Calculated properties

- amorphous SiO$_{2}$ with 4.1×10¹⁴ OH/cm², reaction Ru(PhEt)(Et-chd) → Ru(PhEt)* + Et-chd (Ru(PhEt)(Et-chd) = (1-ethyl-1,4-cyclohexadiene)(ethylbenzene)ruthenium) at a full inhibitor layer of trimethoxy(propyl)silane (bound by Si(nPr)(OMe)3 + H* → SiC5H13O2* + CH4O; 2.8 per nm²), less one molecule per cell,, lateral cell area 1.45 nm², under 10 Pa of gas: transition-state theory on optB88-vdW//r²SCAN+rVV10 (remark: not checked against measurements; no saddle was found; one patch of a glass that a learned potential made; the products lie above the transition state; the slab has a lower form; with estimated vibrations) log10 of the site-normalized net reaction rate in s⁻¹ at 150 °C, with competing channels neglected -25.1, log10 of the site-normalized net reaction rate in s⁻¹ at 250 °C, with competing channels neglected -19.4, log10 of the site-normalized net reaction rate in s⁻¹ at 350 °C, with competing channels neglected -15.6